Ru substituting for Re in KReBr6 (R-3) (1 in 4) was studied in r²SCAN (remark: doubtful), where its DOS near E_F (about ±0.4 eV) equals 0.456 states/eV per atom, its total magnetic moment per cell equals 8.994 Bohr magnetons and its largest on-site spin moment equals 1.970 Bohr magnetons.

A neutral native La interstitial in LaNi₄Cu (P-6m2) (36-atom supercell, elemental reference states) was studied in PBEsol, where its formation energy equals 3.10 eV.

The (001) surface of NaSO2 (P2/c) (11.5 Å film) was studied in r²SCAN, where its E_vac − E_F equals 4.06 eV.

Within HSE06, the LaPdGa(10-10) surface (P-62m) (slab thickness = 6.2 Å) (remark: doubtful) is found to have a DOS near E_F (about ±0.2 eV) of 0.590 states/eV per atom.

Within r²SCAN+rVV10, the Co₅CuGa₄(101) surface (P4/mmm) (slab thickness = 11.1 Å) is found to have a DOS near E_F (about ±0.2 eV) of 0.583 states/eV per atom, an electron spin polarization in an energy window around E_F of -14.40 % and a largest on-site spin moment of 1.939 Bohr magnetons.

Within PBEsol, Mg₈Si₃GeO₁₆ (Pm) is found to have a hole effective mass (harmonic mean over directions) of 2.139 m0 and an excess enthalpy over a mechanical mixture of Pnma Mg₂SiO₄ and Pnma Mg₂GeO₄ of 2.308 meV/atom.

the ScZrZn₃(001) surface (Cmcm) (slab thickness = 8.5 Å) was studied in SG4, where its DOS near E_F (about ±0.2 eV) equals 1.362 states/eV per atom.

Pb₂TiSnO₆ (P4/mmm) was studied in GAM, where its G_H equals 79.43 GPa, its Young's modulus E in the Hill approximation equals 202.2 GPa, its C11 equals 263.3 GPa, its C12 equals 85.94 GPa, its C13 equals 100.6 GPa and its C33 equals 235.9 GPa.

Within MACE-MPA-0 (machine-learned potential), HgP₂ (P6₃/mmc) is found to have a C44 of 5.35 GPa and a Poisson's ratio (Hill) of 0.244.

Within PBEsol, Pd₂AlS₃ (Cm) is found to have a formation energy per atom of -0.60 eV atom⁻¹.

Within PBEsol, the AuAg₂In(100) surface (I-4m2) (slab thickness = 8.3 Å) (remark: doubtful) is found to have a DOS near E_F (about ±0.2 eV) of 0.334 states/eV per atom.

A neutral Pb vacancy (site 1 of 3) in MgPb3S3Se (P1) (32-atom cell) was studied in r²SCAN, where its mean radial displacement of the defect's first coordination shell (positive outward) equals 0.093 angstrom and its largest displacement of a host atom equals 0.141 angstrom.

A neutral missing Pd atom in BaPd₂Al (R-3m) (52 atoms/cell) was studied in MS0, where its DOS near E_F (about ±0.4 eV) equals 0.459 states/eV per atom.

The (110) surface of Nb5V (C2/m) (12.2 Å film) was studied in LDA, where its DOS near E_F (about ±0.2 eV) equals 1.317 states/eV per atom.

A neutral missing Mg atom (next to 10 Mg and 2 Ni) in Mg₅Ni (P-62m) (36 atoms/cell) was studied in HSE06, where its DOS near E_F (about ±0.4 eV) equals 0.358 states/eV per atom.

Ta₄TiVO₁₂ (Cm) was studied in PBEsol (remark: doubtful), where its excess enthalpy over a mechanical mixture of Cm Ta₂TiO₆ and Cm Ta₂VO₆ equals -0.139 meV/atom.